* SrMgS2 (#59): MACE-MPA-0 (machine-learned potential) VRH shear modulus G 27.38 GPa, Hill-averaged Young's modulus 69.93 GPa, Poisson's ratio from the Hill-averaged bulk and shear moduli 0.277, speed of sound (longitudinal, polycrystalline) 5.353 km/s, transverse elastic wave velocity in the polycrystal 2.972 km/s, Debye temperature ΘD from the average sound velocity 343.7 K
* VPd4Si5 (#156): DFT (PBEsol) volume 16 Å³ per atom
* Pu2Rh2In (#127), [110]–[001] shear strain: +3%: PBEsol+D3(BJ) magnetic moment 2.0 μB per atom
* Co2Ni3 (Immm): DFT (PBEsol) near-Fermi-level density of states (DOS, window half-width ≈ 0.2 eV) 1.107 states/eV per atom, spin polarisation of the electronic states near the Fermi level -72.47 %
* BiAlPAs (#8): vdW-DF2 (remark: doubtful: it includes the strain energy of another functional's geometry) ΔEf -0.2 eV per atom
* Be3Hg3SeTe5 (#156): hybrid DFT (HSE06) computed direct gap Eg,dir 0.403 eV
* KInP2S7 (#5), pressurized to 2 GPa: DFT (r2SCAN) average electron effective mass 1.31 m0
* FeCoMn (#62), +1% strain applied along the [010] axis: HSE12s near-Fermi-level density of states (DOS, window half-width ≈ 0.4 eV) 0.600 states/eV per atom, total energy per atom referenced to zero strain 0.807 meV atom⁻¹, stress along the uniaxial loading direction (positive for tension) 2.666 GPa
* GdHgAsO (P4/nmm): DFT (PBEsol) crystallographic density Dx 9.891 g cm⁻³, average nearest-neighbor distance ⟨dNN⟩ 2.550 Å, lattice parameter a 4.102 Å, c lattice constant 8.955 Å, avg. NN distance at the Hg site (8 neighbors) 2.847 Å
* Fe2Pd8Ga (#12): DFT (r2SCAN) near-Fermi-level density of states (DOS, window half-width ≈ 0.4 eV) 0.585 states/eV per atom, spin polarisation of the electronic states near the Fermi level -45.71 %, maximum atom-resolved spin moment 3.380 μB
* HfWN2 (P-6), +1.6% biaxial strain in the (10-10) plane, other dimensions held: sX-LDA near-Fermi-level density of states (DOS, window half-width ≈ 0.4 eV) 0.149 states/eV per atom
* LaAgW2O8 (I-4), +1.5% uniaxial strain along [110]: DFT (PBEsol) volume 14 Å³ per atom